Simulation summary

With HLE16, we obtain for a (001)-oriented CuGaOS surface [P21/c] (film 8.8 angstroms in thickness) a conduction band minimum below the vacuum level of 4.6 eV.

Calculations on the (010) surface of Mg2AgInSe4 [Cm] (10.6 Å film) with HSE06 yield a conduction band minimum below the vacuum level of 4.1 eV.

With TM, we obtain for the (001) surface of K2MgGeSe4 [I-42m] (10.0 Å film) a conduction band minimum below the vacuum level of 4.6 eV.

Calculations on a (110)-oriented ZrSnO4 surface [C2/c] (film 9.2 angstroms in thickness) with r2SCAN yield a conduction band minimum below the vacuum level of 2.9 eV.

Calculations on a (100)-oriented K2MgGeS4 surface [C2] (film 7.1 angstroms in thickness) with PBEsol yield a conduction band minimum below the vacuum level of 2.0 eV.

With HISS, we obtain for a (100)-oriented CsCo3O6 surface [C2/m] (film 9.4 angstroms in thickness) (remark: doubtful: this k-mesh is coarse for a metal) a conduction band minimum below the vacuum level of 4.5 eV.

With PBEsol, we obtain for a (010)-oriented Sr2LuNbO6 surface [P21/c] (film 11.6 angstroms in thickness) a conduction band minimum below the vacuum level of 2.7 eV.

Calculations on a (010)-oriented Y3Sc2InN6 surface [Cmmm] (film 21.3 angstroms in thickness) with HSE06 yield a conduction band minimum below the vacuum level of 2.6 eV.

Calculations on the (100) surface of CsNa2TaS4 [I-42m] (10.8 Å film) with TM yield a conduction band minimum below the vacuum level of 3.3 eV.

With HSE12, we obtain for a (11-20)-oriented Hg2Zn3Se3Te2 surface [R3m] (film 8.5 angstroms in thickness) a conduction band minimum below the vacuum level of 3.8 eV.

With r2SCAN, we obtain for a (100)-oriented InAl4Sb5 surface [I-4] (film 19.7 angstroms in thickness) a conduction band minimum below the vacuum level of 4.3 eV.

With HSE12s, we obtain for the (110) surface of Sr2AuBi [Fm-3m] (11.1 Å film) a conduction band minimum below the vacuum level of 2.7 eV.

With HSE06, we obtain for the (100) surface of Ga4NPAs2 [I-42m] (5.3 Å film) a conduction band minimum below the vacuum level of 4.3 eV.

Calculations on a (100)-oriented Hg3STe2 surface [Cmc21] (film 13.4 angstroms in thickness) with HSE06 yield a conduction band minimum below the vacuum level of 4.4 eV.

With HSE06, we obtain for an isolated sheet of SnSSe a conduction band minimum below the vacuum level of 5.1 eV.

Calculations on a (11-20)-oriented BaSiF6 surface [R-3m] (film 14.4 angstroms in thickness) with r2SCAN yield a conduction band minimum below the vacuum level of 0.9 eV.

Calculations on a (110)-oriented NaNiO2 surface [P21/c] (film 11.7 angstroms in thickness) with HSE06 yield a conduction band minimum below the vacuum level of 3.3 eV.

With SCAN, we obtain for Se substituting for S in a sheet of HfS2 (1 in 24) a conduction band minimum below the vacuum level of 5.1 eV.

Calculations on a (010)-oriented RhAsTe surface [P21/c] (film 12.3 angstroms in thickness) with r2SCAN yield a conduction band minimum below the vacuum level of 4.8 eV.

Calculations on a (010)-oriented MgZnTe2 surface [Pna21] (film 8.9 angstroms in thickness) with vdW-DF3-opt2 yield a conduction band minimum below the vacuum level of 3.5 eV.

Calculations on the (100) surface of AgGaO2 [Pna21] (10.9 Å film) with LDA yield a conduction band minimum below the vacuum level of 5.6 eV.

With HSE06, we obtain for a (110)-oriented Si surface [C2/m] (10.8 Å slab, dangling bonds saturated with H) a conduction band minimum below the vacuum level of 3.2 eV.

With HSE06, we obtain for the (010) surface of SrSnS2 [P21/m] (4.1 Å film) a conduction band minimum below the vacuum level of 2.3 eV.

Calculations on the (100) surface of Mg2CdZn2Se5 [Imm2] (6.2 Å film) with r²SCAN+D3(BJ) yield a conduction band minimum below the vacuum level of 3.5 eV.

With r²SCAN+D3(BJ), we obtain for an isolated sheet of stibnite Sb2S3 (2-layer slab) a conduction band minimum below the vacuum level of 4.1 eV.

Calculations on the (010) surface of MgCd2O3 [Cc] (15.6 Å film) with PBEsol yield a conduction band minimum below the vacuum level of 4.8 eV.

Calculations on a (010)-oriented AgZnInSe3 surface [Cm] (film 6.2 angstroms in thickness) with BEEF-vdW yield a conduction band minimum below the vacuum level of 4.5 eV.

With PBEsol, we obtain for the (110) surface of MgPb4Se5 [C2/m] (12.0 Å film) a conduction band minimum below the vacuum level of 3.6 eV.

With PBEsol, we obtain for the (100) surface of In2STe2 [Imm2] (4.4 Å film) a conduction band minimum below the vacuum level of 4.3 eV.

With HSEsol, we obtain for a (11-20)-oriented GaAl3BAs5 surface [R3m] (film 3.9 angstroms in thickness) a conduction band minimum below the vacuum level of 3.7 eV.

Calculations on an isolated sheet of Bi2Sb2Se3Te3 with r2SCAN yield a conduction band minimum below the vacuum level of 4.9 eV.

With HSE06, we obtain for a (010)-oriented MgCd4SeTe4 surface [Cm] (film 4.5 angstroms in thickness) a conduction band minimum below the vacuum level of 3.2 eV.